Ba2LaZnSe5 (space group Cmc21, no. 36)
functional: r2SCAN+rVV10
conduction-band density-of-states effective mass: 5.7 m₀
CB effective density of states at room temperature: 3.4e+20 cm⁻³
separation between the lowest conduction band and the next one of the same spin: 0.00 eV
hole effective mass: 1.6 m₀
hole DOS effective mass: 1.9 m₀
Nv at room temperature: 6.7e+19 cm⁻³

VS (space group P63/mmc, no. 194)
functional: r2SCAN
conduction-band density-of-states effective mass: 5.6 m₀
CB effective density of states at room temperature: 3.3e+20 cm⁻³
separation between the lowest conduction band and the next one of the same spin: 0.00 eV
hole effective mass: 3.6 m₀
hole DOS effective mass: 8.6 m₀
Nv at room temperature: 6.3e+20 cm⁻³

C7H13Cl2N3OPt (space group P-1, no. 2)
functional: r2SCAN+rVV10
conduction-band density-of-states effective mass: 6.1 m₀
CB effective density of states at room temperature: 3.8e+20 cm⁻³
energy difference between the first and second conduction bands: 0.17 eV
hole effective mass: 12 m₀
hole DOS effective mass: 11 m₀
Nv at room temperature: 8.6e+20 cm⁻³

C3H12GaP (space group P21/m, no. 11)
functional: r2SCAN+rVV10
conduction-band density-of-states effective mass: 0.73 m₀
CB effective density of states at room temperature: 1.6e+19 cm⁻³
energy difference between the first and second conduction bands: 0.27 eV
hole effective mass: 1.7 m₀
hole DOS effective mass: 5.5 m₀
Nv at room temperature: 3.3e+20 cm⁻³

Rb3Sc(OH)6 (space group R-3c, no. 167)
functional: r2SCAN
conduction-band density-of-states effective mass: 0.53 m₀
CB effective density of states at room temperature: 9.6e+18 cm⁻³
energy difference between the first and second conduction bands: 1.35 eV
hole effective mass: 11 m₀
hole DOS effective mass: 16 m₀
Nv at room temperature: 1.7e+21 cm⁻³

Ba2Ag2F7 (space group C2/m, no. 12)
functional: r2SCAN
conduction-band density-of-states effective mass: 15 m₀
CB effective density of states at room temperature: 1.4e+21 cm⁻³
separation between the lowest conduction band and the next one of the same spin: 3.14 eV
separation between the spin-up and spin-down conduction band minima: 3.12 eV
hole effective mass: 8.7 m₀
hole DOS effective mass: 4.5 m₀

Cs2NpO2Br4 (space group C2/m, no. 12)
functional: r2SCAN+rVV10
conduction-band density-of-states effective mass: 24 m₀
CB effective density of states at room temperature: 3e+21 cm⁻³
separation between the lowest conduction band and the next one of the same spin: 0.02 eV
hole DOS effective mass: 25 m₀
Nv at room temperature: 3.2e+21 cm⁻³
VB1–VB2 splitting in the spin channel of the VBM: 0.17 eV

YCrSnO6 (space group Cc)
functional: r2SCAN+U
conduction-band density-of-states effective mass: 1.1 m₀
CB effective density of states at room temperature: 2.9e+19 cm⁻³
separation between the lowest conduction band and the next one of the same spin: 0.01 eV
separation between the spin-up and spin-down conduction band minima: 1.28 eV
hole effective mass: 3.4 m₀
hole DOS effective mass: 3.4 m₀

Sr2MnTeO6 (space group I4/m, no. 87)
functional: r2SCAN+U
conduction-band density-of-states effective mass: 0.43 m₀
CB effective density of states at room temperature: 7.1e+18 cm⁻³
separation between the lowest conduction band and the next one of the same spin: 1.70 eV
hole effective mass: 1.1 m₀
hole DOS effective mass: 2.5 m₀
Nv at room temperature: 9.9e+19 cm⁻³

C13H13F2NO5 (space group P-1, no. 2)
functional: r2SCAN+rVV10
conduction-band density-of-states effective mass: 6.5 m₀
CB effective density of states at room temperature: 4.1e+20 cm⁻³
energy difference between the first and second conduction bands: 0.10 eV
hole effective mass: 13 m₀
hole DOS effective mass: 10 m₀
Nv at room temperature: 7.9e+20 cm⁻³

Zn2VO4(OH) (space group Pnma, no. 62)
functional: r2SCAN
conduction-band density-of-states effective mass: 6.2 m₀
CB effective density of states at room temperature: 3.9e+20 cm⁻³
energy difference between the first and second conduction bands: 0.00 eV
hole effective mass: 2.5 m₀
hole DOS effective mass: 3.1 m₀
Nv at room temperature: 1.4e+20 cm⁻³

Tl3NpPu2Te6 (space group C2/m, no. 12)
functional: r2SCAN+rVV10
conduction-band density-of-states effective mass: 11 m₀
CB effective density of states at room temperature: 8.9e+20 cm⁻³
separation between the lowest conduction band and the next one of the same spin: 0.00 eV
hole effective mass: 0.67 m₀
hole DOS effective mass: 0.60 m₀
Nv at room temperature: 1.2e+19 cm⁻³

NH4H2PO2 (space group Cmme, no. 67)
functional: r2SCAN+rVV10
conduction-band density-of-states effective mass: 1.4 m₀
CB effective density of states at room temperature: 4.3e+19 cm⁻³
energy difference between the first and second conduction bands: 0.62 eV
hole effective mass: 2.4 m₀
hole DOS effective mass: 3.8 m₀
Nv at room temperature: 1.9e+20 cm⁻³

MgAs2O4 (space group P42/mbc, no. 135)
functional: r2SCAN
conduction-band density-of-states effective mass: 1.1 m₀
CB effective density of states at room temperature: 2.9e+19 cm⁻³
energy difference between the first and second conduction bands: 0.22 eV
hole effective mass: 2.1 m₀
hole DOS effective mass: 5.7 m₀
Nv at room temperature: 3.4e+20 cm⁻³

AgMoSbO6 (space group P-31c)
functional: r2SCAN
conduction-band density-of-states effective mass: 1.1 m₀
CB effective density of states at room temperature: 3e+19 cm⁻³
energy difference between the first and second conduction bands: 0.00 eV
hole effective mass: 1.7 m₀
hole DOS effective mass: 3.4 m₀
Nv at room temperature: 1.6e+20 cm⁻³

Na4NiRuO6 (space group C2, no. 5)
functional: r2SCAN+U
conduction-band density-of-states effective mass: 13 m₀
CB effective density of states at room temperature: 1.1e+21 cm⁻³
separation between the lowest conduction band and the next one of the same spin: 0.73 eV
hole effective mass: 11 m₀
hole DOS effective mass: 17 m₀
Nv at room temperature: 1.8e+21 cm⁻³

Ba2BiV2O7(PO4) (space group P21/c, no. 14)
functional: r2SCAN
conduction-band density-of-states effective mass: 6.7 m₀
CB effective density of states at room temperature: 4.4e+20 cm⁻³
energy difference between the first and second conduction bands: 0.00 eV
hole effective mass: 14 m₀
hole DOS effective mass: 11 m₀
Nv at room temperature: 9.7e+20 cm⁻³

Rb2Sc2US6 (space group C2/m, no. 12)
functional: r2SCAN+rVV10
conduction-band density-of-states effective mass: 15 m₀
CB effective density of states at room temperature: 1.4e+21 cm⁻³
separation between the lowest conduction band and the next one of the same spin: 0.21 eV
hole effective mass: 24 m₀
hole DOS effective mass: 13 m₀
Nv at room temperature: 1.1e+21 cm⁻³

ZnN4H8Cl2 (space group C2/m)
functional: r2SCAN+rVV10
conduction-band density-of-states effective mass: 1.1 m₀
CB effective density of states at room temperature: 3e+19 cm⁻³
energy difference between the first and second conduction bands: 1.64 eV
hole effective mass: 2.3 m₀
hole DOS effective mass: 2.7 m₀
Nv at room temperature: 1.1e+20 cm⁻³

KWO2F3 (space group Imma)
functional: r2SCAN
conduction-band density-of-states effective mass: 7.5 m₀
CB effective density of states at room temperature: 5.1e+20 cm⁻³
energy difference between the first and second conduction bands: 0.04 eV
hole effective mass: 3.9 m₀
hole DOS effective mass: 11 m₀
Nv at room temperature: 8.6e+20 cm⁻³

C15H17N3O3S (space group P-1, no. 2)
functional: r2SCAN+rVV10
conduction-band density-of-states effective mass: 11 m₀
CB effective density of states at room temperature: 9.1e+20 cm⁻³
energy difference between the first and second conduction bands: 0.00 eV
hole effective mass: 1.9 m₀
hole DOS effective mass: 3.2 m₀
Nv at room temperature: 1.5e+20 cm⁻³

C28H34N4O2 (space group P-1, no. 2)
functional: r2SCAN+rVV10
conduction-band density-of-states effective mass: 7.5 m₀
CB effective density of states at room temperature: 5.1e+20 cm⁻³
energy difference between the first and second conduction bands: 1.16 eV
hole effective mass: 5.1 m₀
hole DOS effective mass: 4.8 m₀
Nv at room temperature: 2.6e+20 cm⁻³

KNa2NbBr8 (space group P-1, no. 2)
functional: r2SCAN+rVV10
conduction-band density-of-states effective mass: 3.8 m₀
CB effective density of states at room temperature: 1.9e+20 cm⁻³
energy difference between the first and second conduction bands: 0.03 eV
hole effective mass: 7.9 m₀
hole DOS effective mass: 8.2 m₀
Nv at room temperature: 5.9e+20 cm⁻³

Na2PbAt4 (space group Cmmm, no. 65)
functional: r2SCAN+rVV10
conduction-band density-of-states effective mass: 0.63 m₀
CB effective density of states at room temperature: 1.3e+19 cm⁻³
energy difference between the first and second conduction bands: 0.90 eV
hole effective mass: 1.1 m₀
hole DOS effective mass: 2.3 m₀
Nv at room temperature: 8.8e+19 cm⁻³